Simulation summary

Crystal  Symmetry  Case  Theory  Remark  Result
TaV₃Mo₄  Pmmm  substitutional tungsten on the vanadium site (site 1 of 2), site fraction 1/12  r2SCAN  -  N(E) within ~0.4 eV of E_F 0.754 states/eV per atom
Ga₄N₂AsSb  P4̄m2  neutral gallium-on-arsenic antisite, 32-atom cell, μ_i = μ_i(pure element)  MACE-MPA-0 (machine-learned potential)  doubtful: it relaxed to a cell whose proportions differ from the given one's by over 8%  energy of formation 0.55 eV
FrLuS₂  R3̄m  -  HSE06  -  calculated minimum direct band gap 3.319 eV
(110) CaY₈ surface  I4/mmm  15.0 Å thick layer  PBEsol  -  γ_surf 1.14 J/m²
Sb₂SeTe₂  P2/m  -  r2SCAN+D3(BJ)  -  m_h* (harmonic average over directions) 0.122 m0
Ru₆ZnSi₅  C2/m  neutral vacancy on the silicon sublattice (site 2 of 3), 24-atom cell, μ_i = μ_i(pure element)  r2SCAN+SOC  doubtful: it includes the strain energy of another functional's geometry  energy of formation 2.77 eV
IrAl2  P31m  -  rev-vdW-DF2  -  N(E) within ~0.4 eV of E_F 0.251 states/eV per atom
(010) Li₃SbNi₂O₆ surface  C2/m  4.5 Å thick layer  HISS  -  net magnetic moment μ 0.33 Bohr magnetons per atom
Zr2Al3  Fdd2  (100) surface, 9.6 Å film  HSE06  -  N(E) within ~0.2 eV of E_F 0.509 states/eV per atom
BaIn2Te4  I422  -  r2SCAN  -  calculated max. energy gap near E_F 1.268 eV; calculated energy separation between the highest filled and lowest empty states 1.268 eV
Nb₄InGaC₂  P6̄m2  neutral vacancy on the carbon sublattice, 32-atom cell, μ_i = μ_i(pure element)  HSE06  doubtful: it includes the strain energy of another functional's geometry  energy of formation 2.79 eV
Zr₈Au₄ZnHg₃  Immm  -  PET-OMAD-S (machine-learned potential)  -  aggregate shear-wave velocity V_S 1.692 km s⁻¹; Debye temperature from elastic constants 211.6 K